Calculated properties

BEEF-vdW run on Ni₇Cr in Fm3̄m, cubic, neutral point defect Cᵢ, 32 atoms per supercell finished: N(E) within ~0.4 eV of E_F = 1.455 states/eV per atom, spin polarization near E_F = -6.67 %, cell spin magnetic moment = 17.01 μ_B, highest spin magnetic moment among all atomic sites = 2.082 μ_B
DFT-PBEsol run on Zn₄YMg₈ in C2/m, monoclinic, neutral point defect Va_Mg (site 2 of 4), 52 atoms per supercell finished: N(E) within ~0.4 eV of E_F = 0.368 states/eV per atom
PET-MAD-S 1.6 (machine-learned potential) run on PtLa₄SeTeS in Imma, orthorhombic finished: G_H = 29.08 GPa, Young's modulus (Voigt–Reuss–Hill average) = 75.69 GPa, largest normal-mode wavenumber at the simulation cell's Brillouin-zone center = 194.2 cm^-1, alloy formation enthalpy from the Imma parent compounds La₄PtSeS₂ and La₄PtSeTe₂ = 69.94 meV per atom, Poisson's ratio (Hill) = 0.301, v_L (polycrystal) = 3.811 km/s
MGGAC run on InPd₆Mn in P4/mmm, tetragonal, neutral point defect Va_In, 32 atoms per supercell finished: N(E) within ~0.4 eV of E_F = 0.774 states/eV per atom, spin polarization near E_F = -15.22 %, cell spin magnetic moment = 21.11 μ_B, highest spin magnetic moment among all atomic sites = 4.216 μ_B